First-principles data

1. dissociation of adsorbed BH2OC(CF3)(CHC(CF3)(O)) into adsorbed BHOC(CF3)(CHC(CF3)(O)) and an adsorbed H atom on the (211) surface of Ir: harmonic transition-state theory on RPBE//rev-vdW-DF2 (remark: the barrier may be far too high, as the path may not begin at the reactant's lowest pose) log10(k_rev/s⁻¹) at 300 °C, per site at unit coverages 1.5, log10 of the probability of reaction per surface impingement from the gas at 300 °C -2.8
2. elementary step HCOOH* ⟶ CHOH* + O* on a Ru(0001) surface precovered with trimethylenemethane, C(CH2)3, at 2.9 nm⁻², 1.02 nm² cell, tmm: trimethylenemethane: harmonic transition-state theory on r2SCAN+rVV10//rev-vdW-DF2 (remark: the same calculation in rev-vdW-DF2 missed its lab check on clean surfaces' barriers; an adsorbed state may be short-lived; the barrier may be too high, as the path starts above the reactants' lowest state) log10(k_rev/s⁻¹) at 300 °C, per site at unit coverages 0.9